Relaxed structures from a DFT study of Zr on Al's site in Al8SbAs7 (F-43m)

They can include metastable forms and reference structures, such as a clean host or a free molecule. Learned potentials proposed many of the starting structures, and made any amorphous part.

A periodic cell (Al31As28Sb4Zr, charge +1), relaxed in r2SCAN with forces of up to 0.36 eV/Å left:
64
Lattice="0 11.485 0 -11.485 0 0 0 0 11.485" pbc="T T T"
Sb -11.382 0.104 0.067
Al -4.323 1.418 1.418
Al -1.518 4.363 1.392
Al -10.068 7.163 1.418
Al -7.124 9.97 1.392
Al -7.208 4.276 1.453
Al -4.232 7.255 1.479
Al -1.458 10.027 1.507
Zr -9.768 1.72 1.757
As -5.763 2.855 2.842
As -8.631 5.722 2.842
As -0.208 2.944 2.95
As -2.912 5.748 2.873
As -5.739 8.575 2.873
As -0.002 8.592 2.869
As -2.893 11.483 2.868
As -8.542 11.279 2.952
Al -1.52 7.233 4.245
Al -4.253 9.967 4.244
Al -7.216 1.466 4.263
Al -10.021 4.27 4.263
Al -4.342 4.295 4.302
Al -7.191 7.143 4.301
Al -1.524 1.398 4.377
Al -10.088 9.962 4.378
As -8.639 2.848 5.716
As -5.757 5.729 5.729
As -0.017 11.47 5.74
As -2.917 2.872 5.758
Sb -0.024 5.761 5.756
As -8.614 8.567 5.757
As -2.876 8.611 5.755
Sb -5.726 11.46 5.755
Al -7.19 4.296 7.144
Al -10.069 1.416 7.163
Al -1.519 4.249 7.227
Al -4.323 7.163 7.162
Al -7.237 9.966 7.226
Al -1.441 10.047 7.186
Al -4.244 1.479 7.257
Al -10.007 7.243 7.258
As -5.747 2.87 8.579
As -0.003 2.874 8.584
As -8.615 5.739 8.579
As -2.873 5.761 8.606
As -5.725 8.613 8.607
As -0.007 8.641 8.641
As -8.611 11.483 8.585
As -2.845 11.481 8.642
Al -7.129 1.4 9.983
Al -1.472 1.521 10.008
Al -4.258 4.248 9.955
Al -10.086 4.357 9.983
Al -7.238 7.228 9.955
Al -9.966 10.014 10.008
Al -1.438 7.186 10.053
Al -4.299 10.048 10.053
As -8.554 2.932 11.309
Sb -5.719 5.767 11.449
As -2.901 2.87 11.473
As -0.015 5.738 11.473
As -8.616 8.586 11.472
As -2.837 8.648 11.483
As -5.748 11.471 11.472

A periodic cell (Al31As28Sb4Zr, charge -1), relaxed in r2SCAN with forces of up to 0.13 eV/Å left:
64
Lattice="0 11.485 0 -11.485 0 0 0 0 11.485" pbc="T T T"
As -5.719 0.009 -0.001
As -2.879 8.607 0.005
Sb -11.368 0.116 0.095
Sb -5.88 5.606 0.113
Al -4.265 1.437 1.437
Al -1.507 4.379 1.402
Al -10.048 7.22 1.437
Al -7.107 9.979 1.402
Al -4.296 7.19 1.451
Al -1.458 10.027 1.459
Al -7.453 4.031 1.733
Zr -9.7 1.786 1.835
As -5.609 2.888 2.891
As -0.242 2.944 2.935
As -2.886 5.792 2.878
As -8.598 5.874 2.891
As -5.694 8.599 2.878
As -0.014 8.625 2.87
As -8.541 11.243 2.935
As -2.86 11.471 2.87
Al -7.399 1.708 4.068
Al -9.781 4.089 4.071
Al -4.262 4.331 4.336
Al -7.155 7.223 4.336
Al -1.469 7.228 4.272
Al -4.258 10.017 4.272
Al -1.514 1.415 4.376
Al -10.07 9.971 4.376
Sb -5.835 0.085 5.636
Sb -11.402 5.651 5.638
As -11.475 0.011 5.753
As -2.887 2.881 5.789
As -5.726 5.759 5.757
As -8.604 8.598 5.789
As -2.858 8.628 5.756
As -8.582 2.904 5.853
Al -10.04 1.445 7.205
Al -4.284 1.467 7.211
Al -7.151 4.335 7.223
Al -1.473 4.283 7.217
Al -10.018 7.202 7.211
Al -4.294 7.191 7.195
Al -7.201 10.013 7.216
Al -1.429 10.057 7.195
As -2.862 0.008 8.618
As -5.703 2.882 8.603
As -0.011 2.885 8.607
As -8.603 5.783 8.602
As -2.868 5.752 8.629
As -11.478 8.624 8.617
As -5.733 8.618 8.628
As -8.6 11.474 8.607
Al -7.12 1.417 9.981
Al -1.452 1.48 10.019
Al -4.281 4.278 10.024
Al -10.068 4.365 9.981
Al -7.207 7.205 10.023
Al -10.005 10.032 10.019
Al -1.437 7.197 10.051
Al -4.288 10.049 10.051
As -8.586 2.899 11.258
As -2.864 2.88 11.464
As -11.476 5.767 11.484
As -8.605 8.621 11.464

A periodic cell (Al31As28Sb4Zr, charge -1, atomic moments summing to 0.9 μB), relaxed in r2SCAN with forces of up to 0.27 eV/Å left:
64
Lattice="0 11.485 0 -11.485 0 0 0 0 11.485" pbc="T T T"
Sb -11.336 0.143 0.136
Sb -5.782 5.707 0.051
Al -4.32 1.42 1.419
Al -1.532 4.362 1.391
Al -10.066 7.171 1.419
Al -7.134 9.956 1.393
Al -7.355 4.138 1.502
Al -4.248 7.245 1.461
Al -1.44 10.046 1.458
Zr -9.67 1.846 1.893
As -5.742 2.843 2.851
As -8.64 5.753 2.853
As -2.911 5.769 2.87
As -5.719 8.583 2.871
As -0.014 8.602 2.857
As -2.886 11.473 2.857
As -0.266 2.991 2.968
As -8.498 11.237 2.957
Al -7.315 1.517 4.208
Al -9.956 4.178 4.214
Al -1.499 7.227 4.249
Al -4.334 4.293 4.287
Al -7.19 7.158 4.289
Al -10.069 9.97 4.344
Al -4.259 9.989 4.251
Al -1.525 1.411 4.356
Sb -5.757 0.021 5.726
Sb -11.466 5.726 5.723
As -5.757 5.728 5.729
As -8.617 8.568 5.748
As -2.873 8.613 5.749
As -0.006 11.479 5.725
As -8.612 2.869 5.794
As -2.924 2.869 5.755
Al -10.06 1.424 7.179
Al -7.178 4.3 7.195
Al -1.519 4.257 7.21
Al -10.01 7.239 7.246
Al -4.322 7.162 7.162
Al -7.228 9.966 7.206
Al -1.433 10.051 7.178
Al -4.246 1.472 7.254
As -5.719 2.871 8.591
As -0.029 2.872 8.578
As -8.613 5.763 8.584
As -2.883 5.752 8.611
As -5.732 8.603 8.609
As -0.003 8.645 8.634
As -8.613 11.454 8.573
As -2.837 11.482 8.637
Al -7.148 1.405 9.957
Al -1.434 1.477 10.039
Al -10.072 4.336 9.96
Al -4.278 4.259 9.994
Al -7.225 7.206 9.987
Al -1.437 7.184 10.041
Al -10.005 10.046 10.035
Al -4.3 10.047 10.042
As -8.54 2.936 11.221
As -2.895 2.862 11.459
As -0.012 5.732 11.462
As -8.623 8.587 11.454
As -2.846 8.638 11.47
As -5.754 11.469 11.461

A periodic cell (Al31As28Sb4Zr, charge -3, atomic moments summing to 0.9 μB), relaxed in r2SCAN with forces of up to 0.10 eV/Å left:
64
Lattice="0 11.485 0 -11.485 0 0 0 0 11.485" pbc="T T T"
As -2.882 8.604 0.001
Sb -11.356 0.13 0.101
Sb -5.917 5.569 0.16
Al -4.292 1.435 1.434
Al -1.517 4.337 1.426
Al -10.051 7.194 1.434
Al -4.309 7.177 1.442
Al -7.149 9.968 1.426
Al -1.452 10.034 1.439
Zr -9.663 1.823 1.79
Al -7.58 3.904 1.772
As -5.62 2.877 2.896
As -2.894 5.792 2.871
As -8.609 5.863 2.896
As -5.694 8.591 2.871
As -0.024 8.613 2.852
As -2.873 11.462 2.853
As -0.259 2.967 2.964
As -8.52 11.226 2.963
Al -7.483 1.698 3.989
Al -9.795 4.01 3.998
Al -1.513 1.43 4.34
Al -4.268 4.314 4.326
Al -7.173 7.217 4.325
Al -1.462 7.21 4.268
Al -10.055 9.972 4.339
Al -4.278 10.025 4.268
Sb -5.841 0.12 5.625
Sb -11.37 5.647 5.628
As -11.483 0.002 5.728
As -2.869 8.618 5.741
As -8.585 2.901 5.832
As -2.89 2.875 5.785
As -5.741 5.745 5.752
As -8.61 8.596 5.785
Al -10.042 1.443 7.171
Al -4.274 1.456 7.209
Al -7.173 4.313 7.234
Al -1.471 4.291 7.19
Al -10.029 7.213 7.21
Al -4.308 7.178 7.186
Al -7.194 10.016 7.188
Al -1.434 10.053 7.178
As -5.695 2.868 8.598
As -0.031 2.872 8.574
As -2.879 5.742 8.625
As -8.618 5.791 8.598
As -5.745 8.608 8.625
As -0.003 8.623 8.62
As -8.613 11.454 8.573
As -2.863 11.484 8.62
Al -7.154 1.41 9.958
Al -1.451 1.469 10.019
Al -10.075 4.331 9.958
Al -4.311 4.281 10.04
Al -7.205 7.175 10.04
Al -10.017 10.035 10.019
Al -1.439 7.179 10.055
Al -4.307 10.046 10.054
As -8.54 2.946 11.168
As -5.753 0 11.482
As -2.881 2.869 11.451
As -0.001 5.733 11.483
As -8.617 8.605 11.451

A periodic cell (Al31As28Sb4Zr, charge -3, atomic moments summing to 1.4 μB), relaxed in r2SCAN with forces of up to 0.20 eV/Å left:
64
Lattice="0 11.485 0 -11.485 0 0 0 0 11.485" pbc="T T T"
Sb -11.319 0.166 0.116
Sb -5.803 5.684 0.075
Al -4.316 1.414 1.427
Al -1.502 4.323 1.44
Al -10.072 7.17 1.427
Al -7.163 9.983 1.44
Al -1.419 10.066 1.443
Al -7.387 4.099 1.531
Al -4.251 7.235 1.466
Zr -9.596 1.889 1.739
As -5.725 2.849 2.863
As -8.638 5.761 2.864
As -2.907 5.763 2.875
As -5.723 8.579 2.875
As -0.018 8.614 2.856
As -2.871 11.468 2.856
As -0.21 2.937 2.967
As -8.549 11.275 2.967
Al -7.329 1.509 4.175
Al -9.98 4.16 4.177
Al -1.495 7.225 4.247
Al -4.263 9.992 4.247
Al -1.501 1.419 4.347
Al -4.328 4.29 4.311
Al -7.196 7.158 4.311
Al -10.067 9.985 4.347
Sb -5.754 0.043 5.716
Sb -11.445 5.736 5.718
As -5.765 5.721 5.746
As -2.879 8.607 5.748
As -0.018 11.467 5.732
As -8.623 2.865 5.768
As -2.9 2.883 5.76
As -8.603 8.586 5.76
Al -10.069 1.417 7.171
Al -4.23 1.478 7.242
Al -7.201 4.284 7.208
Al -1.506 4.272 7.21
Al -4.329 7.157 7.174
Al -10.007 7.257 7.244
Al -7.214 9.98 7.21
Al -1.443 10.043 7.191
As -5.709 2.86 8.583
As -0.037 2.867 8.57
As -2.887 5.746 8.62
As -8.626 5.777 8.583
As -5.74 8.599 8.62
As -0.011 8.629 8.636
As -8.619 11.449 8.57
As -2.857 11.476 8.635
Al -7.144 1.384 9.954
Al -1.444 1.458 10.033
Al -4.286 4.249 10.007
Al -10.102 4.341 9.954
Al -7.237 7.201 10.007
Al -10.028 10.042 10.033
Al -1.444 7.171 10.061
Al -4.315 10.043 10.061
As -8.476 3.01 11.108
As -2.884 2.86 11.466
As -0.017 5.722 11.475
As -8.626 8.602 11.466
As -2.847 8.639 11.478
As -5.764 11.469 11.475

A periodic cell (Al31As28Sb4Zr, charge -2, atomic moments summing to 0.5 μB), relaxed in r2SCAN with forces of up to 0.26 eV/Å left:
64
Lattice="0 11.485 0 -11.485 0 0 0 0 11.485" pbc="T T T"
As -5.727 0.01 0.001
As -11.476 5.759 0.001
As -2.862 8.623 0.001
Sb -11.37 0.114 0.087
Sb -5.873 5.613 0.137
Al -4.28 1.443 1.446
Al -1.516 4.375 1.408
Al -10.043 7.206 1.445
Al -7.112 9.97 1.408
Al -4.282 7.204 1.451
Al -1.448 10.038 1.468
Al -7.502 3.985 1.734
Zr -9.678 1.81 1.878
As -2.858 0 2.875
As -5.63 2.879 2.901
As -0.255 2.98 2.946
As -2.886 5.801 2.879
As -8.606 5.857 2.901
As -5.685 8.6 2.879
As -0.001 8.628 2.875
As -8.506 11.231 2.946
Al -7.474 1.736 4.069
Al -9.749 4.013 4.069
Al -4.273 4.332 4.325
Al -7.154 7.213 4.326
Al -1.457 7.226 4.274
Al -4.26 10.028 4.274
Al -1.501 1.439 4.368
Al -10.046 9.986 4.368
Sb -5.838 0.103 5.637
Sb -11.383 5.647 5.638
As -11.461 0.025 5.745
As -2.894 2.886 5.784
As -5.723 5.763 5.762
As -8.599 8.591 5.784
As -2.849 8.637 5.755
As -8.563 2.922 5.912
Al -10.033 1.453 7.214
Al -4.281 1.473 7.214
Al -1.476 4.294 7.206
Al -10.013 7.204 7.213
Al -4.289 7.197 7.191
Al -7.191 10.009 7.205
Al -1.415 10.07 7.186
Al -7.137 4.349 7.26
As -2.853 0.012 8.618
As -5.69 2.883 8.616
As -0.018 2.896 8.597
As -8.602 5.795 8.616
As -2.867 5.761 8.631
As -11.474 8.633 8.618
As -5.724 8.619 8.631
As -8.589 11.468 8.596
Al -7.134 1.428 9.982
Al -1.452 1.496 10.021
Al -4.285 4.288 10.036
Al -10.057 4.351 9.982
Al -7.198 7.201 10.036
Al -9.989 10.032 10.019
Al -1.426 7.198 10.053
Al -4.288 10.059 10.053
As -8.548 2.938 11.227
As -2.877 2.884 11.469
As -8.602 8.609 11.469

A periodic cell (Al31As28Sb4Zr, charge -2, atomic moments summing to 1.2 μB), relaxed in r2SCAN with forces of up to 0.23 eV/Å left:
64
Lattice="0 11.485 0 -11.485 0 0 0 0 11.485" pbc="T T T"
As -2.837 8.649 0.001
Sb -11.311 0.174 0.139
Sb -5.792 5.694 0.089
Al -4.304 1.431 1.435
Al -1.508 4.346 1.432
Al -10.055 7.182 1.435
Al -7.14 9.978 1.432
Al -7.38 4.106 1.542
Al -4.239 7.247 1.479
Al -1.418 10.068 1.455
Zr -9.621 1.865 1.834
As -5.713 2.858 2.873
As -8.627 5.772 2.873
As -2.891 5.781 2.887
As -5.705 8.595 2.887
As -0.006 8.617 2.864
As -2.868 11.48 2.864
As -0.23 2.997 2.998
As -8.488 11.256 2.999
Al -7.304 1.523 4.197
Al -9.963 4.182 4.197
Al -4.31 4.303 4.308
Al -7.183 7.176 4.308
Al -1.481 7.237 4.263
Al -4.248 10.005 4.263
Al -1.507 1.434 4.356
Al -10.052 9.979 4.356
As -0.001 0 5.734
Sb -5.733 0.055 5.738
As -5.75 5.735 5.745
Sb -11.429 5.753 5.738
As -8.607 2.879 5.778
As -2.894 2.892 5.772
As -8.594 8.592 5.772
As -2.865 8.62 5.758
Al -10.05 1.435 7.177
Al -7.183 4.303 7.206
Al -1.494 4.281 7.217
Al -4.315 7.171 7.177
Al -7.205 9.992 7.217
Al -1.428 10.058 7.189
Al -4.215 1.491 7.265
Al -9.995 7.271 7.265
As -2.828 0.007 8.65
As -5.699 2.884 8.597
As -0.021 2.881 8.58
As -8.602 5.787 8.597
As -2.873 5.763 8.627
As -5.723 8.613 8.627
As -11.479 8.658 8.65
As -8.605 11.465 8.58
Al -7.135 1.414 9.961
Al -4.271 4.271 10.017
Al -10.072 4.35 9.961
Al -7.215 7.215 10.017
Al -1.428 1.483 10.052
Al -1.426 7.193 10.06
Al -10.003 10.058 10.051
Al -4.293 10.06 10.06
As -8.507 2.979 11.178
As -2.878 2.874 11.474
As -0.003 5.737 11.482
As -8.611 8.608 11.474
As -5.749 11.482 11.482

A periodic cell (Al31As28Sb4Zr, atomic moments summing to 0.4 μB), relaxed in r2SCAN with forces of up to 0.30 eV/Å left:
64
Lattice="0 11.485 0 -11.485 0 0 0 0 11.485" pbc="T T T"
As -2.841 8.646 0
Sb -11.332 0.154 0.097
Sb -5.799 5.688 0.057
Al -4.301 1.425 1.417
Al -1.512 4.37 1.391
Al -10.062 7.185 1.417
Al -7.117 9.974 1.391
Al -7.354 4.133 1.541
Al -4.251 7.235 1.459
Al -1.431 10.056 1.471
Zr -9.675 1.811 1.893
As -5.706 2.857 2.853
As -8.629 5.781 2.853
As -2.899 5.769 2.868
As -5.718 8.587 2.867
As -0.007 8.607 2.861
As -2.88 11.48 2.861
As -0.236 2.963 2.974
As -8.524 11.251 2.975
Al -7.217 1.507 4.229
Al -9.979 4.27 4.228
Al -1.503 7.239 4.246
Al -4.247 9.982 4.245
Al -4.314 4.307 4.297
Al -7.18 7.173 4.297
Al -1.529 1.401 4.377
Al -10.085 9.957 4.378
As -8.629 2.857 5.727
As -5.748 5.739 5.722
Sb -0.01 5.746 5.745
Sb -5.74 11.476 5.744
As -0.013 11.473 5.74
As -2.92 2.872 5.763
As -8.614 8.566 5.763
As -2.871 8.615 5.753
Al -7.182 4.304 7.146
Al -10.062 1.424 7.165
Al -1.527 4.257 7.225
Al -4.319 7.167 7.165
Al -7.23 9.96 7.226
Al -1.438 10.049 7.191
Al -4.249 1.477 7.257
Al -10.009 7.237 7.257
As -2.841 0 8.643
As -5.739 2.879 8.578
As -0.016 2.877 8.574
As -8.607 5.747 8.578
As -2.886 5.758 8.62
As -5.728 8.601 8.62
As -0.002 8.645 8.644
As -8.609 11.471 8.574
Al -7.139 1.406 9.966
Al -1.444 1.5 10.024
Al -10.081 4.347 9.965
Al -4.286 4.266 9.99
Al -7.221 7.201 9.99
Al -9.987 10.042 10.024
Al -1.439 7.189 10.051
Al -4.297 10.047 10.051
As -8.575 2.911 11.254
As -2.889 2.875 11.462
As -0.004 5.743 11.466
As -8.611 8.598 11.463
As -5.743 11.482 11.466

A periodic cell (Al31As28Sb4Zr, charge -1, atomic moments summing to 1 μB), relaxed in r2SCAN with forces of up to 0.11 eV/Å left:
64
Lattice="0 11.485 0 -11.485 0 0 0 0 11.485" pbc="T T T"
As -5.747 0.028 0.021
As -2.858 2.859 0.014
As -11.456 5.737 0.021
As -8.625 8.626 0.015
Al -4.309 1.447 1.424
Al -1.434 4.312 1.432
Al -10.038 7.175 1.425
Al -7.172 10.049 1.433
Al -9.99 1.493 1.49
Al -7.234 4.249 1.489
Al -4.252 7.232 1.49
Al -1.495 9.989 1.484
As -2.86 0.038 2.834
As -11.446 8.624 2.834
As -5.738 2.858 2.851
As -0.004 2.873 2.866
As -8.626 5.745 2.851
As -2.87 5.736 2.871
As -5.747 8.614 2.871
As -8.611 11.48 2.866
Al -7.232 1.489 4.244
Al -9.995 4.253 4.245
Al -1.445 7.245 4.195
Al -4.239 10.039 4.195
Al -1.434 1.435 4.307
Al -4.331 4.287 4.3
Al -7.197 7.152 4.299
Al -10.049 10.05 4.307
As -2.726 8.757 5.593
As -11.453 0.03 5.731
As -8.623 2.861 5.726
As -2.876 2.861 5.73
As -5.816 5.668 5.68
Sb -0.014 5.734 5.741
As -8.622 8.608 5.73
Sb -5.75 11.471 5.741
Zr -4.259 7.226 7.147
Al -10.04 1.444 7.168
Al -4.253 1.482 7.234
Al -1.486 4.206 7.25
Al -7.196 4.287 7.156
Al -10.002 7.231 7.234
Al -7.278 9.998 7.25
Al -1.39 10.094 7.164
As -8.632 0.029 8.613
As -11.455 2.853 8.613
As -5.746 2.868 8.609
As -8.616 5.738 8.61
As -0.009 8.615 8.615
As -2.869 11.475 8.615
As -2.786 5.661 8.701
As -5.824 8.698 8.702
Al -1.493 1.493 9.986
Al -4.235 4.217 10.009
Al -7.267 7.248 10.01
Al -9.991 9.991 9.986
Al -7.176 1.434 10.051
Al -10.05 4.308 10.051
Al -1.413 7.151 10.083
Al -4.333 10.071 10.084
Sb 0 0 11.482
As -8.611 2.873 11.476
Sb -5.745 5.739 11.475
As -2.871 8.613 11.475

A periodic cell (Al31As28Sb4Zr, charge -3, atomic moments summing to 1.1 μB), relaxed in r2SCAN with forces of up to 0.17 eV/Å left:
64
Lattice="0 11.485 0 -11.485 0 0 0 0 11.485" pbc="T T T"
As -5.744 0.015 0.019
As -2.856 2.863 0.01
As -11.469 5.74 0.02
As -8.621 8.627 0.01
Al -4.3 1.459 1.424
Al -10.025 7.184 1.424
Al -9.982 1.502 1.512
Al -7.251 4.233 1.503
Al -1.452 4.29 1.451
Al -4.236 7.248 1.513
Al -7.194 10.032 1.451
Al -1.515 9.969 1.513
As -2.862 0.065 2.827
As -5.736 2.854 2.849
As -8.63 5.748 2.849
As -11.419 8.622 2.827
As -0.007 2.873 2.874
As -2.87 5.728 2.872
As -5.756 8.614 2.872
As -8.611 11.476 2.874
Al -7.249 1.501 4.239
Al -9.984 4.235 4.239
Al -1.454 7.261 4.161
Al -4.223 10.03 4.161
Al -1.445 1.441 4.312
Al -4.326 4.268 4.299
Al -7.216 7.158 4.299
Al -10.042 10.039 4.312
As -2.704 8.78 5.54
As -11.462 0.022 5.748
As -8.62 2.864 5.74
As -2.867 2.871 5.744
As -5.827 5.657 5.661
Sb -0.011 5.748 5.74
As -8.612 8.617 5.744
Sb -5.736 11.473 5.74
Zr -4.233 7.251 7.109
Al -10.039 1.445 7.181
Al -7.196 4.288 7.18
Al -1.437 10.046 7.178
Al -4.234 1.499 7.26
Al -1.49 4.217 7.288
Al -9.984 7.25 7.259
Al -7.267 9.993 7.288
As -8.631 0.039 8.616
As -11.445 2.854 8.616
As -5.749 2.872 8.613
As -8.612 5.735 8.612
As -0.016 8.612 8.614
As -2.872 11.467 8.614
As -2.801 5.676 8.691
As -5.808 8.682 8.691
Al -7.185 1.437 10.043
Al -1.515 1.507 9.962
Al -4.215 4.215 9.988
Al -10.047 4.299 10.043
Al -7.269 7.269 9.987
Al -9.977 9.969 9.963
Al -1.443 7.155 10.059
Al -4.328 10.041 10.059
As -8.615 2.868 11.472
Sb -5.741 5.743 11.479
As -2.871 8.612 11.477
Sb -0.004 11.48 11.479

A periodic cell (Al31As28Sb4Zr, charge -3, atomic moments summing to 1.4 μB), relaxed in r2SCAN with forces of up to 0.13 eV/Å left:
64
Lattice="0 11.485 0 -11.485 0 0 0 0 11.485" pbc="T T T"
As -5.746 0.026 0.016
As -2.857 2.853 0.016
As -11.458 5.738 0.016
As -8.632 8.627 0.016
Al -4.307 1.44 1.431
Al -1.437 4.304 1.439
Al -10.043 7.177 1.43
Al -7.179 10.047 1.439
Al -9.99 1.494 1.498
Al -7.241 4.243 1.503
Al -4.248 7.236 1.497
Al -1.5 9.984 1.507
As -2.863 0.045 2.837
As -5.737 2.856 2.849
As -8.628 5.747 2.85
As -11.439 8.621 2.837
As -0.004 2.873 2.865
As -2.87 5.73 2.86
As -5.753 8.613 2.861
As -8.611 11.48 2.865
Al -7.235 1.49 4.24
Al -9.993 4.248 4.24
Al -1.467 7.251 4.182
Al -4.232 10.018 4.182
Al -1.438 1.437 4.308
Al -4.341 4.297 4.298
Al -7.187 7.143 4.298
Al -10.047 10.046 4.308
As -2.72 8.763 5.582
As -11.454 0.03 5.731
As -8.618 2.865 5.73
As -2.87 2.874 5.734
As -5.805 5.679 5.676
Sb -0.013 5.742 5.733
As -8.61 8.614 5.734
Sb -5.742 11.472 5.734
Al -10.041 1.443 7.169
Al -4.247 1.488 7.241
Al -7.183 4.301 7.159
Al -9.996 7.236 7.241
Zr -4.245 7.239 7.168
Al -1.405 10.079 7.158
Al -1.481 4.219 7.266
Al -7.265 10.003 7.266
As -8.632 0.033 8.614
As -11.451 2.852 8.614
As -5.751 2.871 8.603
As -8.613 5.732 8.604
As -0.013 8.616 8.608
As -2.868 11.47 8.609
As -2.79 5.649 8.713
As -5.835 8.694 8.713
Al -7.176 1.433 10.045
Al -1.5 1.49 9.977
Al -4.239 4.211 10.004
Al -10.05 4.308 10.045
Al -7.272 7.244 10.004
Al -9.995 9.984 9.976
Al -1.419 7.151 10.075
Al -4.333 10.065 10.075
As -8.61 2.873 11.472
Sb -5.746 5.737 11.477
As -2.865 8.618 11.478
Sb -0.001 11.483 11.48

A periodic cell (Al31As28Sb4Zr, charge -2, atomic moments summing to 0.8 μB), relaxed in r2SCAN with forces of up to 0.14 eV/Å left:
64
Lattice="0 11.485 0 -11.485 0 0 0 0 11.485" pbc="T T T"
As -5.746 0.025 0.018
As -2.857 2.864 0.002
As -11.459 5.737 0.017
As -8.62 8.626 0.003
Al -4.303 1.457 1.42
Al -1.444 4.3 1.434
Al -10.026 7.18 1.42
Al -7.182 10.038 1.435
Al -9.985 1.498 1.489
Al -7.243 4.239 1.487
Al -4.244 7.238 1.489
Al -1.505 9.977 1.486
As -2.86 0.048 2.82
As -5.737 2.859 2.845
As -8.623 5.746 2.845
As -11.435 8.623 2.821
As -0.005 2.87 2.857
As -2.871 5.733 2.862
As -5.749 8.611 2.862
As -8.612 11.477 2.857
Al -7.241 1.492 4.228
Al -9.99 4.243 4.228
Al -1.45 7.25 4.171
Al -4.232 10.034 4.17
Al -1.44 1.437 4.296
Al -4.328 4.281 4.294
Al -7.201 7.154 4.294
Al -10.046 10.042 4.297
As -2.719 8.764 5.565
As -11.459 0.024 5.729
As -8.626 2.857 5.713
As -2.875 2.858 5.721
As -5.818 5.664 5.684
Sb -0.014 5.734 5.731
As -8.624 8.608 5.721
Sb -5.75 11.469 5.731
Zr -4.244 7.24 7.134
Al -10.038 1.445 7.164
Al -4.247 1.486 7.235
Al -7.209 4.273 7.158
Al -9.996 7.236 7.235
Al -1.409 10.073 7.17
Al -1.493 4.196 7.252
Al -7.287 9.99 7.253
As -8.633 0.033 8.609
As -11.45 2.85 8.608
As -5.748 2.866 8.6
As -8.617 5.734 8.601
As -0.008 8.614 8.606
As -2.869 11.474 8.607
As -2.784 5.666 8.692
As -5.818 8.7 8.694
Al -7.18 1.436 10.041
Al -1.503 1.498 9.971
Al -4.23 4.21 9.989
Al -10.048 4.302 10.042
Al -7.273 7.253 9.989
Al -9.984 9.98 9.971
Al -1.422 7.157 10.067
Al -4.325 10.062 10.069
As -8.612 2.871 11.464
Sb -5.746 5.738 11.468
As -2.871 8.611 11.463
Sb -0.001 11.482 11.475

A periodic cell (Al31As28Sb4Zr, charge -2, atomic moments summing to 1.3 μB), relaxed in r2SCAN with forces of up to 0.14 eV/Å left:
64
Lattice="0 11.485 0 -11.485 0 0 0 0 11.485" pbc="T T T"
As -5.75 0.013 0.019
As -2.855 2.863 0.009
As -11.471 5.734 0.019
As -8.62 8.628 0.009
As -2.867 8.617 0.002
Al -4.305 1.451 1.414
Al -1.444 4.297 1.445
Al -10.034 7.179 1.414
Al -7.187 10.04 1.445
Al -9.986 1.498 1.501
Al -7.245 4.239 1.496
Al -4.244 7.24 1.506
Al -1.499 9.984 1.505
As -2.861 0.058 2.829
As -5.739 2.849 2.844
As -8.635 5.745 2.844
As -11.426 8.623 2.829
As -0.004 2.871 2.872
As -2.87 5.729 2.875
As -5.754 8.613 2.876
As -8.613 11.48 2.872
Al -7.241 1.495 4.243
Al -9.989 4.243 4.243
Al -1.451 7.256 4.175
Al -4.228 10.033 4.175
Al -1.435 1.437 4.314
Al -4.328 4.267 4.297
Al -7.217 7.156 4.297
Al -10.047 10.048 4.314
As -2.711 8.773 5.57
As -11.451 0.033 5.743
As -8.617 2.867 5.734
As -2.865 2.868 5.743
As -5.829 5.654 5.654
Sb -0.01 5.747 5.735
As -8.616 8.619 5.743
Sb -5.738 11.473 5.735
Zr -4.253 7.232 7.121
Al -10.035 1.449 7.175
Al -4.242 1.491 7.247
Al -7.194 4.289 7.173
Al -9.993 7.242 7.247
Al -1.407 10.077 7.164
Al -1.48 4.219 7.271
Al -7.265 10.004 7.271
As -8.634 0.032 8.618
As -11.452 2.85 8.618
As -5.751 2.867 8.613
As -8.617 5.733 8.613
As -0.016 8.615 8.613
As -2.869 11.467 8.613
As -2.798 5.669 8.692
As -5.815 8.686 8.692
Al -7.181 1.43 10.049
Al -1.504 1.496 9.976
Al -4.227 4.215 9.997
Al -10.053 4.303 10.049
Al -7.268 7.256 9.997
Al -9.988 9.979 9.976
Al -1.43 7.155 10.073
Al -4.329 10.054 10.074
As -8.613 2.87 11.474
Sb -5.745 5.739 11.481
Sb 0 11.483 11.482

A periodic cell (Al31As28Sb4Zr, atomic moments summing to 0.6 μB), relaxed in r2SCAN with forces of up to 0.14 eV/Å left:
64
Lattice="0 11.485 0 -11.485 0 0 0 0 11.485" pbc="T T T"
As -5.74 0.026 0.003
As -2.855 2.856 0.014
As -11.458 5.747 0.008
Al -4.301 1.434 1.422
Al -1.427 4.319 1.423
Al -10.037 7.186 1.418
Al -7.167 10.061 1.417
Al -9.985 1.502 1.476
Al -7.229 4.258 1.48
Al -4.244 7.242 1.477
Al -1.486 9.998 1.478
As -2.849 0.031 2.84
As -5.738 2.857 2.837
As -8.618 5.752 2.849
As -11.455 8.63 2.841
As -8.607 0.002 2.853
As -11.479 2.882 2.854
As -2.866 5.748 2.859
As -5.738 8.624 2.857
Al -7.232 1.494 4.235
Al -9.992 4.26 4.239
Al -1.456 7.248 4.204
Al -4.24 10.043 4.198
Al -1.422 1.446 4.295
Al -4.311 4.281 4.266
Al -7.191 7.183 4.278
Al -10.043 10.061 4.296
As -2.763 8.74 5.644
As -11.459 0.027 5.714
Sb -5.739 0.009 5.728
As -8.632 2.854 5.721
As -2.865 2.872 5.723
As -5.835 5.643 5.654
Sb -0.003 5.747 5.73
As -8.613 8.617 5.724
Al -10.045 1.43 7.157
Al -4.247 1.495 7.224
Al -1.443 4.201 7.226
Al -7.216 4.273 7.156
Al -9.994 7.237 7.22
Zr -4.274 7.16 7.159
Al -7.269 10.032 7.222
Al -1.382 10.109 7.165
As -8.624 0.033 8.609
As -2.858 0.012 8.606
As -11.441 2.849 8.61
As -5.743 2.876 8.603
As -8.611 5.745 8.598
As -11.478 8.627 8.604
As -2.757 5.639 8.703
As -5.801 8.721 8.663
Al -7.17 1.441 10.045
Al -1.48 1.498 9.987
Al -4.242 4.213 10.022
Al -10.045 4.319 10.044
Al -7.244 7.243 9.991
Al -9.986 10.006 9.986
Al -1.392 7.182 10.073
Al -4.307 10.091 10.07
Sb -11.48 0.006 11.48
As -8.604 2.884 11.467
Sb -5.735 5.746 11.472
As -8.609 8.626 11.478
As -2.862 8.621 11.463
